| Crystal | Symmetry | Functional | Defect-free positron lifetime τ_bulk [ps] |
|---|---|---|---|
| Na3LiMo6Se8 | P-1 | r2SCAN, with the LDA for the positron | 221 |